First-principles data

formula & space group & method & colour CIELAB (L*) & colour CIELAB (a*) & colour CIELAB (b*) & colour CIELAB (C*) \\
\hline
IrNi2Sn & P4/mmm & DFT-r2SCAN & 82 & -1 & 2 & 2 \\